Simulation summary

[r²SCAN] CsSbO2 in C2/c, recoil-free γ-ray resonance absorption by antimony-121: isomer shift against InSb (Sb) = -0.79 mm/s, quadrupole coupling (Sb) = 16.50 mm/s, field gradient Vzz (Sb) = -37.6 ×10²¹ V/m², field gradient's asymmetry (Sb) = 0.57
[r²SCAN] Pa2NpO7 in R-3m: energy of formation = -3.80 eV per atom